| Formula | Symmetry | System | Method | Result |
|---|---|---|---|---|
| Pd14AuBi | P4/mmm, No. 123 | Vac_Pd[0] (site 2 of 5), simulation box of 32 atoms | r²SCAN | mean outward shift of the defect site's first shell of neighbours -0.040 Å; largest shift of a host atom 0.051 Å |
| Sc2SbSe | C2/m, No. 12 | - | PBEsol | density of states within about 0.4 eV of the Fermi level 0.473 states/eV per atom; shear modulus (Hill average) 45.53 GPa; Young's modulus (Hill average) 114.7 GPa; Poisson's ratio (Hill average) 0.260; longitudinal speed of sound in a polycrystal 5.050 km/s; transverse speed of sound in a polycrystal 2.878 km/s |